Computed values

formula & symmetry & case & method & remark & result & observed \\
\hline
Cd3Zn2S3Te2 & I-4m2 & (100) surface, 6.3 Å film & DFT-r2SCAN & - & ionization potential 5.35 eV & - \\
Nb5Se4 (niobium selenide) & I4/m & Hf_Nb defect (12-fold site), 1 out of 15 & r2SCAN+SOC & - & density of states within about 0.4 eV of the Fermi level 0.525 states/eV per atom & - \\
FePd5Sb (iron palladium antimonide) & P4/mmm & neutral Fe_Pd defect (10-fold site), vs. pure elements, 28 atoms/cell & DFT-r2SCAN & - & formation energy 1.00 eV & - \\
Ti-Ag-Al compound TiAg2Al & Fm-3m & - & SevenNet-0 (machine-learned potential) & - & volume 16.9 Å³ per atom & - \\
Ta-Co-Ru-Al compound Ta4Co7RuAl4 & P-43m & - & PET-OMat-S (machine-learned potential) & - & shear modulus (Hill average) 81.90 GPa; Young's modulus (Hill average) 216.5 GPa; highest zone-centre vibration of the computed cell 351.6 cm⁻¹; energy of mixing from TaCo2Al and TaRu2Al in the Fm-3m structure 17.25 meV/atom; Poisson's ratio (Hill average) 0.322; longitudinal speed of sound in a polycrystal 5.459 km/s & - \\
ThOsSi3 (thorium osmium silicide) & I4mm & neutral V_Si defect (5-fold site), vs. pure elements, 25 atoms/cell & r2SCAN-L & doubtful: it includes the strain energy of another functional's geometry & formation energy 1.70 eV & - \\
Ba2SrMgSi2 (barium strontium magnesium silicide) & Pmc2_1 & - & evGW@r2SCAN & - & calculated band gap 0.26 eV & - \\
Ag-Cu-Ni-Sn compound AgCuNiSn & Ama2 & - & DFT-PBEsol & - & elastic Debye temperature 247.0 K & - \\
Li5CuO4 (lithium copper oxide) & P-1 & - & DFT-HSE06 & - & formation energy -1.55 eV per atom & - \\
HfZr2S3Se3 & Cm & - & rev-vdW-DF2 & doubtful & mean electron effective mass 0.54 electron masses & - \\
Mg4IrPdGe2 (magnesium iridium palladium germanide) & P-6m2 & - & DFT-PBEsol & - & density of states within about 0.4 eV of the Fermi level 0.205 states/eV per atom & - \\
CoI3 & C2/m & - & DFT-HSE06 & doubtful & hole mass (harmonic mean over directions) 0.542 m_e & - \\
Ni-Zn-Sn-Pb compound Ni2ZnSn3Pb & Cm & - & MACE-MPA-0 (machine-learned potential) & - & shear modulus (Hill average) 28.89 GPa; Young's modulus (Hill average) 75.66 GPa; highest zone-centre vibration of the computed cell 185.0 cm⁻¹; energy of mixing from Ni2ZnSn4 and Ni2ZnPb4 in the R-3m structure 10.06 meV/atom; Poisson's ratio (Hill average) 0.310; longitudinal speed of sound in a polycrystal 3.518 km/s & - \\
Y2Cu2O5 (yttrium copper oxide) & C2/m & (010) surface, film 7.8 angstroms in thickness & DFT-PBEsol & - & surface energy 1.18 J/m² & - \\
CuIn2AsTe2(100) slab & I-4m2 & film 8.7 angstroms in thickness & DFT-r2SCAN & - & electron affinity 4.07 eV & - \\
SnAl4O7 (tin aluminum oxide) & Pmn2_1 & - & DFT-HSE06 & - & calculated widest gap near the Fermi level 4.672 eV; calculated gap between filled and empty levels 4.672 eV & - \\
In3Se2S2(110) slab & C2/m & film 14.8 angstroms in thickness & DFT-HSE06 & - & ionization potential 5.72 eV & - \\
Ag3Al & C2/c & (001) surface, 4.7 Å film & DFT-HSE06 & doubtful: it includes the strain energy of another functional's geometry & surface energy 0.80 J/m² & - \\
Ca-La-Zn compound CaLaZn & I4mm & (100) surface, film 5.4 angstroms in thickness & WC & - & density of states within about 0.2 eV of the Fermi level 0.910 states/eV per atom & - \\
TaSnSSe3 & P3m1 & neutral Sn-on-S antisite, 24-atom cell & r2SCAN+rVV10 & - & density of states within about 0.4 eV of the Fermi level 0.338 states/eV per atom & - \\
TiCo7Ni & Imm2 & - & DFT-PBEsol & - & formation energy -0.10 eV per atom & - \\
Ca3LaAl8 & R3m & neutral Ca vacancy (next to 12 Al, 1 Ca and 3 La), 48-atom cell & DFT-PBEsol & - & density of states within about 0.4 eV of the Fermi level 0.533 states/eV per atom & - \\
As (arsenic) & Imma & - & N12-SX & - & calculated band gap 0.00 eV & As (grey amorphous): band gap = 1.2 eV (300 K) \\
CaIrP (calcium iridium phosphide) & - & slab model of the (100) surface, thickness: approx. 8 Å, indexing: ordered cell & DFT (LDA) & - & work function 3.56 eV & - \\